{"compound": "ScAlBi2O6", "space_group": "Cm", "method": "rev-vdW-DF2", "hole mass (harmonic mean over directions) [m_e]": 3.316}
{"compound": "NBrCl", "space_group": "P-1", "method": "rVV10", "hole mass (harmonic mean over directions) [m_e]": 1.636, "shear modulus (Hill average) [GPa]": 4.35, "Young's modulus (Hill average) [GPa]": 11.31, "Poisson's ratio (Hill average)": 0.301}
{"compound": "NaCuC2", "space_group": "P4/mmm", "method": "MGGAC", "hole mass (harmonic mean over directions) [m_e]": 1.647}
{"compound": "RbKCl2", "space_group": "Fm-3m", "expt.": "K0.5Rb0.5Cl (alloy, rock salt, Fm-3m): shear modulus = 8.34 GPa (300 K, Hill average from single-crystal constants, resonance)", "method": "DFT (PBEsol)", "hole mass (harmonic mean over directions) [m_e]": 1.353, "shear modulus (Hill average) [GPa]": 10.71, "Young's modulus (Hill average) [GPa]": 27.44, "elastic constant C11 [GPa]": 47.78, "elastic constant C12 [GPa]": 7.44}
{"compound": "Ca3Al3Si2TaO14", "space_group": "P321", "method": "DFT-LDA", "remark": "doubtful", "hole mass (harmonic mean over directions) [m_e]": 2.977}
{"compound": "Lu4N2Te2Se", "space_group": "C2/m", "method": "DFT (r2SCAN)", "hole mass (harmonic mean over directions) [m_e]": 0.342, "highest zone-centre vibration of the computed cell [cm⁻¹]": 674.1}
{"compound": "CuInSiS4", "space_group": "I-4", "method": "DFT-LDA", "remark": "doubtful", "hole mass (harmonic mean over directions) [m_e]": 0.518}
{"compound": "Rb2SnF2Cl4", "space_group": "C2/m", "method": "AM05", "remark": "doubtful", "hole mass (harmonic mean over directions) [m_e]": 1.510}
{"compound": "LiHfNO", "space_group": "P-6m2", "method": "SCAN", "hole mass (harmonic mean over directions) [m_e]": 1.238}
{"compound": "Sn2PbSiO8", "space_group": "Cmmm", "method": "DFT (r2SCAN)", "hole mass (harmonic mean over directions) [m_e]": 1.700}
{"compound": "MgAu2F8", "space_group": "C2/m", "method": "DFT-LDA", "remark": "doubtful", "hole mass (harmonic mean over directions) [m_e]": 5.825}
{"compound": "CsMg3ZnPAs2", "space_group": "Pmm2", "method": "DFT (PBEsol)", "hole mass (harmonic mean over directions) [m_e]": 0.404}
{"compound": "zinc metasilicate", "space_group": "R3c", "method": "TASK", "hole mass (harmonic mean over directions) [m_e]": 1.929}
{"compound": "ordered Cs0.5Rb1.5S", "space_group": "P-4m2", "method": "rMS-RPBEl", "hole mass (harmonic mean over directions) [m_e]": 2.895}
{"compound": "Cs2BaCaZnSe4", "space_group": "Cm", "method": "DFT (r2SCAN)", "remark": "doubtful", "hole mass (harmonic mean over directions) [m_e]": 1.282}
{"compound": "ordered Cs1.5Rb0.5NiO2", "space_group": "Amm2", "method": "DFT (r2SCAN)", "remark": "doubtful", "hole mass (harmonic mean over directions) [m_e]": 2.239}
{"compound": "InHgF3", "space_group": "Pm-3m", "method": "mBJ", "remark": "doubtful", "hole mass (harmonic mean over directions) [m_e]": 0.925}
{"compound": "Mg2Pb4Se5Te", "space_group": "P3m1", "method": "vdW-DF", "hole mass (harmonic mean over directions) [m_e]": 0.875}
{"compound": "YAgS2", "space_group": "P-3m1", "method": "WC", "hole mass (harmonic mean over directions) [m_e]": 0.404}
{"compound": "RaPdCl6", "space_group": "R-3m", "method": "DFT (PBEsol)", "hole mass (harmonic mean over directions) [m_e]": 1.508, "shear modulus (Hill average) [GPa]": 10.43, "Young's modulus (Hill average) [GPa]": 27.38, "elastic constant C11 [GPa]": 29.71, "elastic constant C12 [GPa]": 16.14}
{"compound": "RbTaSe2", "space_group": "P-6m2", "method": "DFT (r2SCAN)", "hole mass (harmonic mean over directions) [m_e]": 0.569}
{"compound": "MgIn2SnAs4", "space_group": "I-42m", "method": "PBEsol+D3(BJ)", "remark": "doubtful: the gap is so narrow that the bands may be inverted", "hole mass (harmonic mean over directions) [m_e]": 0.068}
{"compound": "B4P2BiSb", "space_group": "P-4m2", "method": "DFT (r2SCAN)", "hole mass (harmonic mean over directions) [m_e]": 0.211}
{"compound": "YLuPSbO8", "space_group": "I-4m2", "method": "TASK", "remark": "doubtful", "hole mass (harmonic mean over directions) [m_e]": 5.312}
{"compound": "Rb2LuScS4", "space_group": "P2/m", "method": "r2SCAN+D3(BJ)-ATM", "hole mass (harmonic mean over directions) [m_e]": 0.521}
{"compound": "SrSnTe2", "space_group": "Cm", "method": "DFT (r2SCAN)", "hole mass (harmonic mean over directions) [m_e]": 0.192}
{"compound": "ordered CsCl0.2I0.8", "space_group": "Immm", "method": "DFT (PBEsol)", "remark": "doubtful", "hole mass (harmonic mean over directions) [m_e]": 1.299}
{"compound": "Pb2SrS3", "space_group": "P-3m1", "method": "TASK", "hole mass (harmonic mean over directions) [m_e]": 0.331}
{"compound": "ordered Mg0.5Zn0.25Cd0.25Te", "space_group": "I-4", "method": "DFT (r2SCAN)", "hole mass (harmonic mean over directions) [m_e]": 0.347}
{"compound": "NaLi2Sb", "space_group": "R3m", "method": "LDA+SOC", "remark": "doubtful", "hole mass (harmonic mean over directions) [m_e]": 0.187}
{"compound": "Na6OTe2", "space_group": "P-3m1", "method": "DFT (PBEsol)", "remark": "doubtful", "hole mass (harmonic mean over directions) [m_e]": 1.024}
{"compound": "W2MoS3Se3", "space_group": "Cm", "method": "DFT-LDA", "hole mass (harmonic mean over directions) [m_e]": 0.797}